Simulation summary

| formula | theory | Al-Cl bond length in the transition state (breaking bond) [Å] | ν_imag of the transition state (magnitude, slab frozen) [cm-1] | q_ads(TS), net Bader charge [e] | ZPE correction to Ea,fwd [eV] |
|---|---|---|---|---|---|
| surface reaction Al(CH3)ClF* → Al(CH3)F* + Cl* on aluminum-terminated D023-ZrAl3(110) | rev-vdW-DF2 | 3.05 | 73 | -1.26 | -0.01 |